Simulation summary

Calculations on monoclinic KSr2MnBr8 (P2/m) with r2SCAN+U+rVV10 yield an effective mass of holes in a direction inclined at 16° to [101] of 3.2 m_0 and an effective mass of holes in a direction inclined at 10° to [10−1] of 22 m_0.
Calculations on tetragonal Sr2MgAu3Sn4 (P-4m2) with DFT-r2SCAN yield a real permittivity ε′ at 633 nm of 2.5 and an imaginary dielectric function ε2(633 nm) of 15.
With DFT-HSE06, we obtain for Cs2RbGe2Br7 (C2/m) a calculated Eg^dir of 1.76 eV and a calculated Eg^SOC of 1.70 eV.
Calculations on hexagonal GaZr4N2S (P-6m2) with DFT-r2SCAN yield a free-carrier plasma frequency of 4.10 eV, an rms Fermi velocity ⟨v_F²⟩^(1/2) of 5.33 ×10⁵ m/s, a product of resistivity and mean free path of 16.9 ×10⁻¹⁶ Ω m², a minimum plasma energy ħω_p of 2.35 eV, a highest plasma frequency ωp in any direction of 4.73 eV and a resistivity–mean free path product along the best axis of 12.8 ×10⁻¹⁶ Ω m².
With DFT-r2SCAN, we obtain for triclinic MgCdS2 (P1) an elastic modulus c11 of 86.4 GPa, an elastic modulus c12 of 38.3 GPa, an elastic modulus c13 of 34.4 GPa, an elastic modulus c22 of 94.4 GPa, an elastic modulus c23 of 51.8 GPa and an elastic modulus c33 of 92.8 GPa.
Calculations on Sc4BiPTe2 (P2/m) with DFT-r2SCAN yield an E_form of -1.29 eV per atom.
With r2SCAN+rVV10, we obtain for monoclinic Rb2PbCeSe4 (P2/m) an EFG Vzz (Pb) of 3.78 ×10²¹ V/m² and a (Vxx − Vyy)/Vzz at the Pb site of 0.16.
With r2SCAN+U, we obtain for triclinic PdCrF6 (P-1) an elastic modulus c44 of 54.8 GPa, an elastic modulus c55 of 51.5 GPa, an elastic modulus c66 of 34.6 GPa, an elastic modulus c14 of 25.3 GPa, an elastic modulus c15 of -6.0 GPa and an elastic modulus c16 of 4.8 GPa.
Calculations on cubic TaMn4Pt (F-43m) with DFT-r2SCAN yield a magnetic moment per atom of 0.00 μB per atom.
With DFT-HSE06, we obtain for MgTiIrAl (F-43m) a calculated Eg^dir of 1.82 eV, a calculated Eg^SOC of 1.55 eV and a calculated spin-orbit-corrected direct band-gap energy of 1.75 eV.
With DFT-HSE06, we obtain for C4H14N2O11S2U (C2/c) a calculated band gap of 4.31 eV.
With DFT-r2SCAN, we obtain for monoclinic Cd2PdNpO6 (C2/m) a Js of 0.084 T.
With DFT-r2SCAN, we obtain for tetragonal Sc2WCo5B2 (P4/mbm) a Sc-3d N(EF) per eV per Sc atom of 0.20, a W-5d N(EF) per eV per W atom of 0.65, a Co-3d N(EF) per eV per Co atom of 0.29 and a B-2p N(EF) per eV per B atom of 0.16.
With DFT-r2SCAN, we obtain for rhombohedral CaY4Se5 (R-3m) a number of 4d electrons per yttrium atom in filled states of 2.2, a number of 4p electrons per selenium atom in filled states of 4.8 and an occupied Se 4p band center relative to the Fermi level of -5.11 eV.
Calculations on tetragonal Hf6AlSn (P4/mmm) with DFT-r2SCAN yield a hyperbolic bandwidth of 0.00 eV and an average interband ε₂ between 800 and 2500 nm of 48.
With r2SCAN+rVV10, we obtain for triclinic C18H18Eu2N2O22 (P-1) a CBM effective mass of 27.00 m_0.
Calculations on orthorhombic UTaN2 (Pnma) with DFT-r2SCAN yield a number of 6d electrons per uranium atom in filled states of 2.0, an occupied U 6d band center relative to the Fermi level of -4.34 eV, a number of 5f electrons per uranium atom in filled states of 2.9, an occupied U 5f band center relative to the Fermi level of -1.28 eV, a number of 5d electrons per tantalum atom in filled states of 3.3 and an occupied Ta 5d band center relative to the Fermi level of -3.58 eV.
Calculations on tetragonal Ti3Ni4Bi2Sb2 (I-42m) with DFT-r2SCAN yield a modulus of rigidity (G) of 61.7 GPa, a tensile modulus of 157 GPa, a lateral contraction ratio ν of 0.28, a volumetric mass density of 8.29 g cm⁻³, a hydrostatic bulk modulus of 117 GPa and a universal elastic anisotropy (AU) of 0.01.
With DFT-r2SCAN, we obtain for Sc3Ni7Ga2 (R-3m) a N(EF) of 0.69 per eV per atom.
With DFT-r2SCAN, we obtain for tetragonal TiW (I4/mmm) an atomic volume of 16.1 Å³/atom.
Calculations on monoclinic Na2SrMnV2O8 (P21/c) with r2SCAN+U yield an average QTAIM charge of Na of 0.89 e, an average QTAIM charge of Sr of 1.67 e, an average QTAIM charge of Mn of 1.61 e, an average QTAIM charge of V of 2.24 e and an average QTAIM charge of O of -1.19 e.
With DFT-HSE06, we obtain for orthorhombic Ba3CaSb2 (Immm) a calculated band gap of 0.00 eV.
With r2SCAN+rVV10, we obtain for NaTlBeCl4 (P21/m) a m*_DOS (electrons) of 0.91 m_0, an effective conduction band density of states (300 K) of 2.2e+19 cm⁻³, an energy offset of the second conduction band from the first of 0.59 eV, an effective hole mass of 1.1 m_0, a valence-band density-of-states effective mass of 1.9 m_0 and an effective density of states in the valence band at room temperature of 6.3e+19 cm⁻³.
Calculations on tetragonal ScPd5B (P4/mmm) with DFT-r2SCAN yield an E_form of -0.55 eV per atom.
With r2SCAN+U shifted to the HSE06 gap, we obtain for monoclinic InAlCrF6 (C2) a direct absorption edge (α = 1 μm⁻¹) of 3.94 eV, a calculated excess of the optical onset over the energy gap of 0.11 eV, a direct absorption edge (α = 10 μm⁻¹) of 6.09 eV, an α at 589 nm (direct transitions only) of 0.00 per μm and an ideal solar cell efficiency for a 0.5 μm thick absorber with direct absorption only of 0.0 %.
With DFT-r2SCAN, we obtain for cubic SrPd4Bi (F-43m) an imaginary part of the interband dielectric function at 0.5 eV of 111, an imaginary part of the interband dielectric function at 0.75 eV of 43, an imaginary part of the interband dielectric function at 1 eV of 27, an imaginary part of the interband dielectric function at 1.25 eV of 24, an imaginary part of the interband dielectric function at 1.5 eV of 22 and an imaginary part of the interband dielectric function at 2 eV of 17.
With r2SCAN+rVV10, we obtain for RbCeScSe5 (Cmcm) a nearest-neighbour Se–Se distance of 2.36 Å, a nearest-neighbour Sc–Se distance of 2.68 Å, a nearest-neighbour Ce–Se distance of 2.91 Å and a nearest-neighbour Rb–Se distance of 3.46 Å.
Calculations on hexagonal Ta3AlB8 (P6/mmm) with DFT-r2SCAN yield a Ta-5d N(EF) per eV per Ta atom of 0.63, an Al-3p N(EF) per eV per Al atom of 0.033 and a B-2p N(EF) per eV per B atom of 0.092.
Calculations on Na4EuSi2Po6 (C2) with r2SCAN+rVV10 yield an atomic volume of 33.0 Å³/atom.
Calculations on Rb2Bi2(SeO3)3F2 (Cm) with r2SCAN shifted to the HSE06 gap + spin-orbit coupling yield a long-wavelength refractive index of 1.93, a high-frequency relative permittivity of 3.74, a n at 589 nm of 1.99, a birefringence in the long-wavelength limit of 0.093, a birefringence at 589 nm of 0.104 and an Abbe coefficient of 22.
With r2SCAN+U shifted to the HSE06 gap, we obtain for tetragonal K2NiWO2(PO4)2 (P41212) a RI at 589 nm (polarization ⊥ c) of 1.77 and a n (E ∥ c, λ = 589 nm) of 1.82.
With DFT-r2SCAN, we obtain for Y5RhAu2 (Pbam) a reflectivity (450 nm) of 39 %, a reflectivity (550 nm) of 49 %, a reflectivity (633 nm) of 54 % and a reflectivity (650 nm) of 54 %.